Within PBEsol+D3, SrCaSnO4 [Pmc2_1, No. 26] is found to have an energy of mixing from Ca2SnO4 and Sr2SnO4 in the Pbam structure of 8.351 meV/atom.